First-principles data

OFR2 gives tetragonal BaLaAgO$_{4}$ (I4mm) an enthalpy of formation of -2.1 eV per atom.
PET-MAD-S 1.6 (machine-learned potential) predicts that cubic Na$_{3}$AgCl$_{3}$Br (Pm-3m) has an E$_{mix}$ (ref. Na$_{4}$Cl$_{3}$Br and Ag$_{4}$Cl$_{3}$Br, both Pm-3m) of 3.268 meV per atom, a Poisson's ratio (Hill) of 0.304, a longitudinal wave speed c$_{L}$ in a polycrystal of 3.940 km s⁻¹, a v$_{t}$ (polycrystal) of 2.089 km s⁻¹ and an elastic Debye temperature θ$_{D}$ of 244.8 K.
DFT (r2SCAN) predicts that Sc3ZnO (P63/m) has an electronic density of states near the Fermi level (within about 0.2 eV) of 1.032 states/eV per atom.
DFT-PBEsol gives monoclinic indium oxide (C2/m) (uniaxially strained by +3% along [100], zero transverse strain) a lowest optical phonon frequency at Γ (imaginary shown as negative) of 56.68 1/cm.
PBEsol+DMFT predicts that orthorhombic CuAgO$_{2}$ (Pmna) has a calculated band gap of 0.0 eV.
hybrid DFT (HSE06) predicts that MgZn4Se5 (I-4m2) has a calculated direct gap E$_{g}$,dir of 2.532 eV.
DFT (r2SCAN) gives monoclinic Ba$_{2}$Nb$_{2}$O$_{7}$ (C2/m) (uniaxially strained by -3% along [010]) a volume per atom of 20 Å3/atom.
Measurements on CaZrO3 (Pnma) find a bulk modulus of 154 GPa. DFT-PBEsol predicts that rhombohedral calcium zirconate (R3c) has a bulk modulus B$_{0}$ of 154 GPa.
DFT (LDA) gives tetragonal Ti$_{4}$Ru$_{3}$In (P4/mmm) a calculated band gap of 0.0 eV.
MS-PBEl predicts that RaNaSF (P4/nmm) has an enthalpy of formation of -2.3 eV per atom.
HSEsol predicts that orthorhombic PtNi$_{5}$ (Cmmm) has a volume per atom of 12 Å3/atom.
hybrid DFT (HSE06) predicts that trigonal Y$_{3}$As$_{2}$Bi (P-3m1) has a lowest optical phonon frequency at Γ (imaginary shown as negative) of 82.97 1/cm.